DFT results

We ran LAK on tetragonal scheelite bismuth orthovanadate and found that its calculated smallest vertical gap minus band gap with the Lebeda–Aschebrock–Kümmel (LAK) functional is 0.07 eV.